DFT-r2SCAN run on Sr2MgPd2Al (Ibam) finished: EFG V_zz (Sr) = 2.19 ×10²¹ V/m², η_Q(Sr) = 0.08, magnitude of e²qQ/h at the Sr site = 16.2 MHz, highest zero-field quadrupole resonance frequency of the Sr nuclei = 2.70 MHz, EFG V_zz (Mg) = -0.40 ×10²¹ V/m², η_Q(Mg) = 0.91
DFT-r2SCAN run on Zr2Rh5In (Pbam) finished: EFG V_zz (Zr) = -1.05 ×10²¹ V/m², η_Q(Zr) = 0.10, magnitude of e²qQ/h at the Zr site = 4.49 MHz, highest zero-field quadrupole resonance frequency of the Zr nuclei = 1.34 MHz, EFG V_zz (In) = 3.05 ×10²¹ V/m², η_Q(In) = 0.47
r²SCAN+rVV10 run on C4H6ClNO6S2 (P2_12_12_1) finished: EFG V_zz (N) = -9.70 ×10²¹ V/m², η_Q(N) = 0.09, magnitude of e²qQ/h at the N site = 4.79 MHz, highest zero-field quadrupole resonance frequency of the N nuclei = 3.71 MHz, EFG V_zz (Cl) = 31.3 ×10²¹ V/m², η_Q(Cl) = 0.34
r²SCAN+rVV10 run on LiScGeS3 (P21/m) finished: EFG V_zz (Li) = 0.038 ×10²¹ V/m², η_Q(Li) = 0.01, magnitude of e²qQ/h at the Li site = 0.036 MHz, highest zero-field quadrupole resonance frequency of the Li nuclei = 0.018 MHz, EFG V_zz (Sc) = -0.38 ×10²¹ V/m², η_Q(Sc) = 0.13
DFT-r2SCAN run on Nb3VB7 (Cmcm) finished: EFG V_zz (V) = 3.77 ×10²¹ V/m², η_Q(V) = 0.60, magnitude of e²qQ/h at the V site = 4.74 MHz, highest zero-field quadrupole resonance frequency of the V nuclei = 0.977 MHz
DFT-r2SCAN run on La3As2O7Cl (P4_2/mnm) finished: EFG V_zz (As) = -28.1 ×10²¹ V/m², η_Q(As) = 0.13, magnitude of e²qQ/h at the As site = 212 MHz, highest zero-field quadrupole resonance frequency of the As nuclei = 106 MHz, EFG V_zz (Cl) = 1.71 ×10²¹ V/m², η_Q(Cl) = 0.32
DFT-r2SCAN run on Zr2Au6Al (C2/m) finished: EFG V_zz (Zr) = -3.73 ×10²¹ V/m², η_Q(Zr) = 0.86, magnitude of e²qQ/h at the Zr site = 15.9 MHz, highest zero-field quadrupole resonance frequency of the Zr nuclei = 4.30 MHz, EFG V_zz (Al) = -0.75 ×10²¹ V/m², η_Q(Al) = 0.36
DFT-r2SCAN run on Ho3GaO6 (Cmc2_1) finished: EFG V_zz (Ga) = -4.80 ×10²¹ V/m², η_Q(Ga) = 0.25, magnitude of e²qQ/h at the Ga site = 19.9 MHz, highest zero-field quadrupole resonance frequency of the Ga nuclei = 10.0 MHz